{"compound": "Ge-Ge bond cleavage in GeH2(OH)-GeH3 (a cluster model of germanium) by NH2O⁻ in aqueous solution", "system": "3 further explicit waters, etchant at 1 mol/L, associative path", "method": "ωB97M-V/C-PCM//B3LYP-D4", "remark": "this method missed its lab check; no saddle was found, so a constrained structure stands in for it", "free energy of the Ge–O bond-forming transition state TS1 relative to the isolated reactants at 25 °C [kJ mol⁻¹]": 34.8}
{"compound": "Si-P bond breaking in the cluster SiF3-PH2, modelling phosphorus-doped silicon, by HF2⁻ in aqueous solution", "system": "3 further explicit waters, etchant at 1 mol/L, associative path", "method": "ωB97M-V/C-PCM//B3LYP-D4", "remark": "this method missed its lab check; no saddle was found, so a constrained structure stands in for it; in ωB97M-V/SMD it lies below a neighboring minimum, so is no barrier from that side", "free energy of the Si–F bond-forming transition state TS1 relative to the isolated reactants at 25 °C [kJ mol⁻¹]": 36.1}
{"compound": "the aqueous cleavage of the Ge-Ge bond of Ge(GeH3)3-GeH3 (a cluster model of germanium) by OH⁻ with N(CH3)4⁺", "system": "3 further explicit waters, etchant at 1 mol/L, its parts already together, direct path with no adduct", "method": "PBE0-D3(BJ)/SMD//B3LYP-D4", "remark": "this method missed its lab check; no saddle was found, so a constrained structure stands in for it", "Gibbs free energy change from the isolated reactants to the first transition state, where the germanium–oxygen bond forms and the germanium–germanium bond breaks, at 25 °C [kJ mol⁻¹]": 102.7}
{"compound": "aqueous-phase Si–Si bond scission in the Si(SiH3)2F-SiH3 cluster model of Si through acid hydrolysis by H3O⁺", "system": "3 further explicit waters, etchant at 1 mol/L, associative path", "method": "DLPNO-CCSD(T)/CBS//B3LYP-D4 plus ωB97M-V/SMD solvation", "remark": "this method missed its lab check; no saddle was found, so a constrained structure stands in for it; probably too high, as the hydronium must stay beside the bond", "free energy of the Si–O bond-forming transition state TS1 relative to the isolated reactants at 25 °C [kJ mol⁻¹]": 107.6}
{"compound": "wet-etch step in which H3PO4 in water breaks the Mo-O bond of the MoO3 cluster model MoO2(OH)-OMoO2OH", "system": "1 further explicit water, etchant at 1 mol/L, a path on which the metal first binds the new group", "method": "ωB97M-V/SMD//B3LYP-D4", "remark": "this method missed its lab check; includes the metal's uptake of water; the metal may hold too few waters; forms with a further bridge, which can be much lower, were left out", "free energy of the Mo–O bond-forming transition state TS1 relative to the isolated reactants at 25 °C [kJ mol⁻¹]": 5.1, "Gibbs free energy of the intermediate (bond intact, new non-water ligand on the metal) relative to the separated reactants at 25 °C [kJ mol⁻¹]": -17.1, "relative Gibbs energy of TS2 (Mo-O cleavage and H transfer, 25 °C, separated reactants = 0) [kJ mol⁻¹]": 23.3, "ΔG of the product complex vs. separated reactants (25 °C) [kJ mol⁻¹]": 16.8}
{"compound": "F⁻-mediated splitting of Sn(OH)3-OSn(OH)3 (SnO2 model cluster) at its Sn–O bond under aqueous conditions", "system": "4 further explicit waters, etchant at 1 mol/L, a path on which the metal first binds the new group", "method": "ωB97M-V/C-PCM//B3LYP-D4", "remark": "this method missed its lab check; includes the metal's uptake of water; the metal may hold too few waters; forms with a further bridge, which can be much lower, were left out", "free energy of the Sn–F bond-forming transition state TS1 relative to the isolated reactants at 25 °C [kJ mol⁻¹]": -87.9, "Gibbs free energy of the intermediate (bond intact, new non-water ligand on the metal) relative to the separated reactants at 25 °C [kJ mol⁻¹]": -152.0, "Gibbs energy at 25 °C of the second transition state, where the tin–oxygen bond breaks, referenced to infinitely separated reactants [kJ mol⁻¹]": -106.4, "ΔG of the product complex vs. separated reactants (25 °C) [kJ mol⁻¹]": -129.2}
{"compound": "aqueous-phase Ge–H scission of GeH3-H by the NH2O⁻ ion", "system": "3 further explicit waters, etchant at 1 mol/L, direct path with no adduct", "method": "DLPNO-CCSD(T)/CBS//B3LYP-D4 plus ωB97M-V/SMD solvation", "remark": "this method missed its lab check; no saddle was found, so a constrained structure stands in for it", "free energy of activation for step 1 (Ge-H bond rupture with Ge-O bond formation) relative to the separate reactants at 25 °C [kJ mol⁻¹]": 126.6}
{"compound": "hydrolysis of the Si–O bond of Si(OH)3-OH in aqueous solution", "system": "6 further explicit waters, in pure water, associative path", "method": "PBE0-D3(BJ)/SMD//B3LYP-D4", "remark": "this method missed its lab check; in ωB97M-V/SMD it lies below a neighboring minimum, so is no barrier from that side", "G(TS1) − G(separated reactants) for Si–O bond formation with H transfer at 25 °C [kJ mol⁻¹]": 64.3}
{"compound": "the aqueous cleavage of the Si-O bond of SiF3-OSi(OH)3 (a cluster model of SiO2) by water", "system": "4 further explicit waters, in pure water, associative path", "method": "r²SCAN-D4/SMD//B3LYP-D4", "remark": "this method missed its lab check; the vibrations don't confirm a saddle", "free energy of the Si–O bond-forming transition state TS1 relative to the isolated reactants at 25 °C [kJ mol⁻¹]": 16.9}
{"compound": "aqueous cleavage of the Ge-Ge bond of Ge(OH)-Ge at a corner of a ten-atom cage cut from germanium and capped with H, as on a (111) face (a cluster model of germanium) by water", "system": "3 further explicit waters, in pure water, associative path", "method": "LC-ωPBE-D3(BJ)/SMD//B3LYP-D4", "remark": "this method missed its lab check; in ωB97M-V/SMD it lies below a neighboring minimum, so is no barrier from that side", "Gibbs activation energy ΔG‡ of TS1 measured from the separate reactants (2 H transfers with formation of the Ge-O bond, 25 °C) [kJ mol⁻¹]": 136.2, "relative Gibbs energy of the third transition state (hydrogen transfer, 25 °C, separated reactants = 0) [kJ mol⁻¹]": 150.5, "free energy of the H-transfer transition state TS4 relative to the isolated reactants at 25 °C [kJ mol⁻¹]": 143.4}
{"compound": "aqueous cleavage of the Ge-Ge bond of Ge(OGeH3)(GeH3)2-GeH3 (a cluster model of germanium under its native oxide) by F⁻", "system": "3 further explicit waters, etchant at 1 mol/L, direct path with no adduct", "method": "LC-ωPBE-D3(BJ)/SMD//B3LYP-D4", "remark": "this method missed its lab check; no saddle was found, so a constrained structure stands in for it", "Gibbs free energy change from the isolated reactants to the first transition state, where the germanium–fluorine bond forms and the germanium–germanium bond breaks, at 25 °C [kJ mol⁻¹]": 140.0}
{"compound": "breaking in water of the zirconium–oxygen bond of Zr(OH)3-OZr(OH)3, a cluster mimicking ZrO2, by NH2OH binding through its own oxygen", "system": "3 further explicit waters, etchant at 1 mol/L, a path on which the metal first binds the new group", "method": "PBE0-D3(BJ)/SMD//B3LYP-D4", "remark": "this method missed its lab check; in ωB97M-V/SMD it lies below a neighboring minimum, so is no barrier from that side; includes the metal's uptake of water; the metal may hold too few waters; forms with a further bridge, which can be much lower, were left out", "G(TS1) − G(separated reactants) for Zr–O bond formation with H transfer at 25 °C [kJ mol⁻¹]": -30.7}